Computed values

* AsSbTiZr (P-3m1, trigonal): r²SCAN nearest-neighbour Ti–As distance 2.57 Å, nearest-neighbour Zr–As distance 2.67 Å, nearest-neighbour Ti–Sb distance 2.83 Å
* Ca2Mg (P4/mmm, tetragonal): r²SCAN nearest-neighbour Ca–Mg distance 3.43 Å, nearest-neighbour Ca–Ca distance 3.93 Å